When tungsten (+0.5% uniaxial strain along [111]) is calculated with TM, the resistivity–mean free path product in the basal plane is 8.894 10⁻¹⁶ Ω m², the ρ × λ parallel to the c axis is 9.043 10⁻¹⁶ Ω m², the energy relative to the unstrained structure is 0.352 meV per atom and the tension-positive uniaxial stress is 1.728 GPa.
When MgAgZn₂ (P4/mmm, No. 123) (on the lattice of MgPdZn2) is calculated with DFT-PBEsol (remark: doubtful), the resistivity–mean free path product in the basal plane is 7.846 10⁻¹⁶ Ω m².
When LaNiSn₂Ge (I4mm, No. 107) is calculated with DFT-PBEsol, the resistivity–mean free path product in the basal plane is 17.18 10⁻¹⁶ Ω m², the ρ × λ parallel to the c axis is 58.12 10⁻¹⁶ Ω m², the Hill-averaged Poisson ratio is 0.313, the polycrystalline longitudinal elastic wave velocity vl is 4.156 km s⁻¹, the transverse acoustic velocity vT in polycrystalline form is 2.168 km s⁻¹ and the θD^el is 259.4 K.
We ran DFT-PBEsol on TiWAl (P6₃/mmc, No. 194) and found that its resistivity–mean free path product in the basal plane is 12.45 10⁻¹⁶ Ω m², its ρ × λ parallel to the c axis is 18.34 10⁻¹⁶ Ω m², its Hill-averaged Poisson ratio is 0.323, its polycrystalline longitudinal elastic wave velocity vl is 5.507 km s⁻¹, its transverse acoustic velocity vT in polycrystalline form is 2.817 km s⁻¹ and its θD^el is 378.5 K.
When Ti₂Mo (I4/mmm, No. 139) is calculated with DFT-PBEsol, the resistivity–mean free path product in the basal plane is 5.225 10⁻¹⁶ Ω m² and the ρ × λ parallel to the c axis is 9.859 10⁻¹⁶ Ω m².
We ran DFT-PBEsol on LaRh₂GeP (I4mm, No. 107) and found that its resistivity–mean free path product in the basal plane is 16.34 10⁻¹⁶ Ω m², its ρ × λ parallel to the c axis is 12.28 10⁻¹⁶ Ω m², its Hill-averaged Poisson ratio is 0.271, its polycrystalline longitudinal elastic wave velocity vl is 5.351 km s⁻¹, its transverse acoustic velocity vT in polycrystalline form is 3.001 km s⁻¹ and its θD^el is 385.6 K.
When GaAs (I4mm) is calculated with DFT-PBEsol, the resistivity–mean free path product in the basal plane is 8.391 10⁻¹⁶ Ω m² and the ρ × λ parallel to the c axis is 23.11 10⁻¹⁶ Ω m².
When niobium arsenide (P6̄m2, No. 187) is calculated with mBEEF, the resistivity–mean free path product in the basal plane is 63.50 10⁻¹⁶ Ω m² and the ρ × λ parallel to the c axis is 35.52 10⁻¹⁶ Ω m².
When La₂Ir (P3̄m1, No. 164) is calculated with DFT-PBEsol, the resistivity–mean free path product in the basal plane is 17.56 10⁻¹⁶ Ω m² and the ρ × λ parallel to the c axis is 18.48 10⁻¹⁶ Ω m².
We ran DFT-PBEsol on Nb₂Ni₂GeSi (P4mm, No. 99) and found that its resistivity–mean free path product in the basal plane is 16.34 10⁻¹⁶ Ω m², its ρ × λ parallel to the c axis is 6.822 10⁻¹⁶ Ω m², its Hill-averaged Poisson ratio is 0.300, its polycrystalline longitudinal elastic wave velocity vl is 6.462 km s⁻¹, its transverse acoustic velocity vT in polycrystalline form is 3.456 km s⁻¹ and its θD^el is 480.5 K.
We ran DFT-PBEsol on YTiWIr₂ (I4̄m2, No. 119) and found that its resistivity–mean free path product in the basal plane is 11.60 10⁻¹⁶ Ω m², its ρ × λ parallel to the c axis is 19.66 10⁻¹⁶ Ω m², its Hill-averaged Poisson ratio is 0.355, its polycrystalline longitudinal elastic wave velocity vl is 4.645 km s⁻¹, its transverse acoustic velocity vT in polycrystalline form is 2.200 km s⁻¹ and its θD^el is 276.4 K.
When Y₂PdAg (P4/mmm, No. 123) is calculated with DFT (r2SCAN), the resistivity–mean free path product in the basal plane is 9.134 10⁻¹⁶ Ω m² and the ρ × λ parallel to the c axis is 9.853 10⁻¹⁶ Ω m².
When V₂In (I4/mmm, No. 139) is calculated with DFT (r2SCAN), the resistivity–mean free path product in the basal plane is 8.892 10⁻¹⁶ Ω m² and the ρ × λ parallel to the c axis is 50.16 10⁻¹⁶ Ω m².
When WVC₂ (R3̄m, No. 166) (on the lattice of WTiC2) is calculated with DFT (r2SCAN), the resistivity–mean free path product in the basal plane is 5.956 10⁻¹⁶ Ω m² and the ρ × λ parallel to the c axis is 6.261 10⁻¹⁶ Ω m².
We ran DFT (r2SCAN) on LuSc₂N (R3̄m, No. 166) and found that its resistivity–mean free path product in the basal plane is 15.73 10⁻¹⁶ Ω m² and its ρ × λ parallel to the c axis is 10.13 10⁻¹⁶ Ω m².
When AgGa2Ge (P4/mmm) is calculated with DFT-PBEsol, the resistivity–mean free path product in the basal plane is 7.855 10⁻¹⁶ Ω m², the ρ × λ parallel to the c axis is 7.206 10⁻¹⁶ Ω m², the Hill-averaged Poisson ratio is 0.444, the polycrystalline longitudinal elastic wave velocity vl is 3.437 km s⁻¹, the transverse acoustic velocity vT in polycrystalline form is 1.087 km s⁻¹ and the θD^el is 141.6 K.
We ran DFT (r2SCAN) on HfNiAg (I4mm) and found that its resistivity–mean free path product in the basal plane is 14.40 10⁻¹⁶ Ω m² and its ρ × λ parallel to the c axis is 21.07 10⁻¹⁶ Ω m².
When TiNbNi (I4mm) is calculated with AM05, the resistivity–mean free path product in the basal plane is 9.728 10⁻¹⁶ Ω m² and the ρ × λ parallel to the c axis is 9.764 10⁻¹⁶ Ω m².
When MgRh₂PdB (P4/mmm, No. 123) is calculated with DFT-PBEsol, the resistivity–mean free path product in the basal plane is 9.743 10⁻¹⁶ Ω m², the ρ × λ parallel to the c axis is 12.42 10⁻¹⁶ Ω m², the Hill-averaged Poisson ratio is 0.303, the polycrystalline longitudinal elastic wave velocity vl is 5.894 km s⁻¹, the transverse acoustic velocity vT in polycrystalline form is 3.135 km s⁻¹ and the θD^el is 437.3 K.
When Sc2CuIn (P4/mmm) (on the lattice of Sc2AuIn) is calculated with DFT (r2SCAN), the resistivity–mean free path product in the basal plane is 12.82 10⁻¹⁶ Ω m² and the ρ × λ parallel to the c axis is 16.59 10⁻¹⁶ Ω m².
We ran DFT-PBEsol on Ba₂NiGe (R3m, No. 160) (on the lattice of Ba2PdGe) and found that its resistivity–mean free path product in the basal plane is 41.27 10⁻¹⁶ Ω m² and its ρ × λ parallel to the c axis is 167.3 10⁻¹⁶ Ω m².
We ran DFT (r2SCAN) on LaScSe₂ (P4/mmm, No. 123) (on the lattice of YScSe2) and found that its resistivity–mean free path product in the basal plane is 10.57 10⁻¹⁶ Ω m² and its ρ × λ parallel to the c axis is 10.38 10⁻¹⁶ Ω m².
We ran DFT-PBEsol on vanadium phosphide (P6₃/mmc, No. 194) (started as wurtzite) and found that its resistivity–mean free path product in the basal plane is 24.53 10⁻¹⁶ Ω m², its ρ × λ parallel to the c axis is 9.752 10⁻¹⁶ Ω m² and its E − E(NiAs-type) is 455.9 meV per atom.
We ran DFT (LDA) on TiIrCu (I4mm, No. 107) (on the lattice of TiNiCu) and found that its resistivity–mean free path product in the basal plane is 26.89 10⁻¹⁶ Ω m² and its ρ × λ parallel to the c axis is 66.84 10⁻¹⁶ Ω m².
When Al₂ZrTi (P4mm, No. 99) is calculated with DFT (r2SCAN), the resistivity–mean free path product in the basal plane is 9.357 10⁻¹⁶ Ω m² and the ρ × λ parallel to the c axis is 21.43 10⁻¹⁶ Ω m².
We ran DFT-PBEsol on Sc₂CuGa₃ (P3m1, No. 156) and found that its resistivity–mean free path product in the basal plane is 27.48 10⁻¹⁶ Ω m², its ρ × λ parallel to the c axis is 73.60 10⁻¹⁶ Ω m², its Hill-averaged Poisson ratio is 0.212, its polycrystalline longitudinal elastic wave velocity vl is 5.587 km s⁻¹, its transverse acoustic velocity vT in polycrystalline form is 3.378 km s⁻¹ and its θD^el is 434.3 K.
When BaScMg₂In₂ (P3̄m1, No. 164) is calculated with DFT-PBEsol, the resistivity–mean free path product in the basal plane is 15.14 10⁻¹⁶ Ω m², the ρ × λ parallel to the c axis is 36.82 10⁻¹⁶ Ω m², the Hill-averaged Poisson ratio is 0.229, the polycrystalline longitudinal elastic wave velocity vl is 4.037 km s⁻¹, the transverse acoustic velocity vT in polycrystalline form is 2.393 km s⁻¹ and the θD^el is 260.0 K.
We ran DFT (r2SCAN) on Ta₃In (P4/mmm, No. 123) (+2.4% uniaxial strain along [001]) and found that its resistivity–mean free path product in the basal plane is 12.83 10⁻¹⁶ Ω m², its ρ × λ parallel to the c axis is 35.50 10⁻¹⁶ Ω m², its energy relative to the unstrained structure is 4.578 meV per atom and its tension-positive uniaxial stress is 3.297 GPa.
When AgCuAl₂ (I4/mmm, No. 139) (on the lattice of AgCuZn2) is calculated with DFT-PBEsol, the resistivity–mean free path product in the basal plane is 8.184 10⁻¹⁶ Ω m² and the ρ × λ parallel to the c axis is 7.815 10⁻¹⁶ Ω m².
We ran r2SCAN+D3(BJ) on Au₃Ag (I4/mmm, No. 139) and found that its resistivity–mean free path product in the basal plane is 9.769 10⁻¹⁶ Ω m² and its ρ × λ parallel to the c axis is 9.100 10⁻¹⁶ Ω m².
We ran DFT-PBEsol on CaNiSn2Ge (I4mm) and found that its resistivity–mean free path product in the basal plane is 21.38 10⁻¹⁶ Ω m², its ρ × λ parallel to the c axis is 20.70 10⁻¹⁶ Ω m², its Hill-averaged Poisson ratio is 0.337, its polycrystalline longitudinal elastic wave velocity vl is 4.146 km s⁻¹, its transverse acoustic velocity vT in polycrystalline form is 2.053 km s⁻¹ and its θD^el is 247.3 K.
When La₃Sb₂Te (P3̄m1, No. 164) is calculated with DFT-PBEsol, the resistivity–mean free path product in the basal plane is 26.58 10⁻¹⁶ Ω m², the ρ × λ parallel to the c axis is 27.62 10⁻¹⁶ Ω m², the Hill-averaged Poisson ratio is 0.275, the polycrystalline longitudinal elastic wave velocity vl is 3.914 km s⁻¹, the transverse acoustic velocity vT in polycrystalline form is 2.182 km s⁻¹ and the θD^el is 224.8 K.